When Cu<sub>2</sub>InGaS<sub>4</sub> (I-42m, No. 121) is calculated with r2SCAN, the electron density of states mass is 0.14 m_e, the effective density of conduction states at 300 K is 1.3e+18 per cm³, the distance to the next conduction band is 1.52 eV, the hole mass is 0.85 m_e, the hole density of states mass is 1.7 m_e and the effective density of valence states at 300 K is 5.6e+19 per cm³.
When Au2GaBi2 (C2/m) is calculated with r2SCAN, the interband ε2 (3 eV) is 12 and the interband ε2 (5 eV) is 4.7.
When Ba<sub>2</sub>Pt<sub>3</sub>Zn (Pmm2, No. 25) is calculated with r2SCAN, the mean interband ε2 from 800 to 2500 nm is 13.
When Mg<sub>5</sub>NbRh<sub>6</sub> (Cmmm, No. 65) is calculated with r2SCAN, the mean Bader basin volume (Mg) is 5.1 Å³, the mean Bader basin volume (Nb) is 12.9 Å³ and the mean Bader basin volume (Rh) is 23.4 Å³.
We ran r2SCAN on ZrFe<sub>5</sub>Si<sub>3</sub> (P4/mmm, No. 123) and found that its mean Bader basin volume (Zr) is 13.9 Å³, its mean Bader basin volume (Fe) is 11.5 Å³ and its mean Bader basin volume (Si) is 15.3 Å³.
When FeS2O6 (P-1) is calculated with HSE06, the theoretical least direct gap is 3.81 eV.
We ran r2SCAN on niobium diantimonide (C2/m, No. 12) and found that its nearest neighbours (Sb–Sb) is 2.81 Å and its nearest neighbours (Nb–Sb) is 2.85 Å.
When MnNi<sub>15</sub>As<sub>4</sub> (P4/mmm, No. 123) is calculated with r2SCAN, the volume is 11 Å³/atom.
When Zr<sub>2</sub>PdZn (I4/mmm, No. 139) is calculated with r2SCAN, the volume is 18 Å³/atom.
When Mg<sub>3</sub>WIr<sub>4</sub> (P4/mmm, No. 123) is calculated with r2SCAN, the mean Bader basin volume (Mg) is 4.7 Å³, the mean Bader basin volume (W) is 13.1 Å³ and the mean Bader basin volume (Ir) is 22.7 Å³.
When RbSrIrCl6 (P312) is calculated with r2SCAN with spin–orbit coupling, the r2SCAN gap with the coupling is 2.36 eV.
When Hf<sub>3</sub>Co<sub>2</sub>Ni (Cmmm, No. 65) is calculated with r2SCAN, the net moment is 0.1 μB/atom.